- NbHf2TaSi4 (Pmmm): PET-OMAD-S (machine-learned potential) bulk modulus 154 GPa
- YN2 (Fm-3m): DFT (PBEsol) density of states within about 0.2 eV of the Fermi level 1.176 states/eV per atom, mean Fermi velocity 3.719 10⁵ m/s